First-principles data

Within HSE06, CoTi(PO4)2 [P1] is found to have a calculated E_g^dir of 2.47 eV.
Within r2SCAN, CaNi2SiP [P4/nmm] is found to have a shortest Ni–P bond length of 2.27 Å, a shortest Ni–Si bond length of 2.32 Å and a shortest Ca–P bond length of 2.95 Å.
GeOSe [I212121] was studied in r2SCAN, where its formation energy per atom equals -0.9 eV atom⁻¹.
NiAs-type barium oxide was studied in GW (G0W0 from r2SCAN), where its calculated bandgap energy equals 4.1 eV. Measurements on BaO (phase not stated) find a band gap of 3.98 eV (2 K, direct, at X).
Y8Sn3Te4S [R-3m] was studied in r2SCAN+rVV10, where its unscreened free-electron (Drude) plasma energy equals 3.25 eV, its minimum unscreened plasma energy over polarizations equals 3.18 eV, its lowest-energy plasmon equals 15.18 eV, its solar absorptivity of the opaque material equals 62 %, its visible light transmittance of a 10 nm film equals 41 % and its width of the hyperbolic region equals 0.00 eV.
Within r2SCAN, Zr10Al3Sb3 [P-62m] is found to have an ε_1 at 633 nm of 3.1 and an imaginary part of the dielectric constant at a wavelength of 633 nm of 22.
Within r2SCAN, Y3HfPd12 [P4/mmm] is found to have a V_zz(Hf) of -2.06 ×10²¹ V/m², an asymmetry parameter η of the Hf EFG tensor of 0.00, an abs(C_Q) for Hf of 168 MHz and a Hf NQR frequency ν_NQR (highest line) of 36.0 MHz.
YMnSiN [P4/nmm] was studied in r2SCAN, where its Fermi-level DOS projected onto Y 4d orbitals (per eV per Y atom) equals 0.27, its Fermi-level DOS projected onto Mn 3d orbitals (per eV per Mn atom) equals 0.95, its Fermi-level DOS projected onto Si 3p orbitals (per eV per Si atom) equals 0.24 and its Fermi-level DOS projected onto N 2p orbitals (per eV per N atom) equals 0.11.
NaBPh4 (C24H20BNa) [I-42m] was studied in r2SCAN+rVV10, where its effective mass of holes in the a–b plane equals 3.5 m₀ and its m_h* (∥ c) equals 7.8 m₀.
Within r2SCAN, SrCu4Bi [F-43m] is found to have an electron occupation of the 3d subshell per copper atom of 9.8, a centre of gravity of the occupied Cu 3d states with respect to the Fermi energy of -3.07 eV, an electron occupation of the 6s subshell per bismuth atom of 1.9, a centre of gravity of the occupied Bi 6s states with respect to the Fermi energy of -11.31 eV, an electron occupation of the 6p subshell per bismuth atom of 4.0 and a centre of gravity of the occupied Bi 6p states with respect to the Fermi energy of -3.34 eV.
Within r2SCAN, Nb4FeP [P4/mcc] is found to have an electron occupation of the 4d subshell per niobium atom of 4.3, a centre of gravity of the occupied Nb 4d states with respect to the Fermi energy of -2.14 eV, an electron occupation of the 3d subshell per iron atom of 6.7, a centre of gravity of the occupied Fe 3d states with respect to the Fermi energy of -2.41 eV, an electron occupation of the 3p subshell per phosphorus atom of 3.5 and a centre of gravity of the occupied P 3p states with respect to the Fermi energy of -5.13 eV.
NiTiTeO6 [P-31c] was studied in r2SCAN+U, where its bulk modulus divided by modulus of rigidity equals 2.09, its longitudinal wave speed c_L equals 6.64 km/s, its shear-wave speed c_s equals 3.59 km/s, its Debye sound velocity v_D equals 4.01 km/s, its Debye temperature T_D equals 537 K and its minimum lattice thermal conductivity κ_min equals 1.6 W/mK.
Within r2SCAN, CaLaZn3 [Cmcm] is found to have a small-sphere absorption in water over the 400–700 nm range of 32 μm²/μm³ and a small-sphere absorption in water over the 700–1350 nm range of 5.1 μm²/μm³.
Within r2SCAN+rVV10, Ba2Ag2AsP [P-6m2] is found to have an electron density-of-states effective mass of 1.5 m₀, a CB effective density of states at 300 K of 4.6e+19 cm⁻³, an energy separation to the next conduction band of 0.01 eV, a hole eff. mass of 0.21 m₀, a hole density-of-states effective mass of 0.41 m₀ and an effective DOS N_v (T = 300 K) of 6.6e+18 cm⁻³.
Within r2SCAN+rVV10, C12H11N2O8V [P21/m] is found to have a mean Bader atomic volume of nitrogen of 12.8 Å³, a mean Bader atomic volume of hydrogen of 4.3 Å³, a mean Bader atomic volume of vanadium of 7.5 Å³, a mean Bader atomic volume of carbon of 9.2 Å³ and a mean Bader atomic volume of oxygen of 17.5 Å³.
La2NiGe [P21/m] was studied in r2SCAN, where its absorptive part ε_2 of the interband dielectric function averaged from 800 to 2500 nm equals 30.
Within r2SCAN+rVV10, C13H22O2 [Cc] is found to have an electron occupation of the 2p subshell per carbon atom of 2.9, a barycentre of the filled part of the C 2p band referenced to the valence band edge E_v of -4.58 eV, an electron occupation of the 1s subshell per hydrogen atom of 0.7, a barycentre of the filled part of the H 1s band referenced to the valence band edge E_v of -4.94 eV, an electron occupation of the 2p subshell per oxygen atom of 4.7 and a barycentre of the filled part of the O 2p band referenced to the valence band edge E_v of -4.19 eV.
BaAgCmSe3 [Cmcm] was studied in r2SCAN+rVV10 shifted to the HSE06 gap, where its n_∞ equals 2.61, its high-frequency dielectric constant ε_∞ equals 6.81, its refractive index at 589 nm equals 2.83, its long-wavelength birefringence equals 0.072, its birefringence at a wavelength of 589 nm equals 0.105 and its direct-transition absorption onset at α = 1 × 10⁴ cm⁻¹ equals 2.61 eV.
tantalum oxyphosphate (TaO(PO4)) [Pnma] was studied in r2SCAN, where its effective mass of electrons equals 1.00 m₀.
Ba2Ca3Bi4 [P21/c] was studied in r2SCAN+rVV10 shifted to the HSE06 gap, where its refractive index at 589 nm in a direction 27° from the a axis equals 3.23, its index of refraction at 589 nm for light polarized 46° from the c-axis equals 3.74 and its refractive index at 589 nm for light polarized along b equals 3.89.
NASICON-type KSn2(PO4)3 was studied in r2SCAN, where its elastic shear modulus equals 52.0 GPa, its Young's modulus E equals 121 GPa, its Poisson's ratio (μ) equals 0.17, its density ρ equals 3.90 g cm⁻³, its bulk modulus (K) equals 57.0 GPa and its elastic anisotropy index Aᵁ equals 0.49. Measurements on KSn2(PO4)3 (R-3) find a density of 3.9443 g/cm³ (NASICON type, single crystal, 298 K, X-ray density, single-crystal X-ray diffraction).
Ni5PdS8 [F-43m] was studied in r2SCAN, where its bare plasma frequency ω_pl equals 2.86 eV, its Fermi-surface rms average of v_F equals 3.49 ×10⁵ m/s, its ρ_0 × λ equals 22.9 ×10⁻¹⁶ Ω m² and its transport spin polarization equals 57 %.
Within r2SCAN, LaPdPtIn2 [P4/nmm] is found to have a density ρ of 9.74 g cm⁻³.
Within r2SCAN shifted to the HSE06 gap, NaAc(CO3)2 [Pmc21] is found to have a n_a(589 nm) of 1.73, a refractive index at 589 nm for light polarized along b of 1.70 and a refractive index at 589 nm for light polarized along c of 1.60.